Calculated properties

Within DFT (PBE), Ca$_{2}$ZnN$_{2}$ in I4/mmm is found to have a hole mass (harmonic mean over directions) of 0.798 m_e.

LiScO2 in P41212 was studied in DFT (r2SCAN), where its hole mass (harmonic mean over directions) equals 4.850 m_e, its shear modulus (Hill average) equals 20.94 GPa, its Young's modulus (Hill average) equals 57.19 GPa, its elastic constant C11 equals 76.71 GPa and its elastic constant C12 equals 68.86 GPa.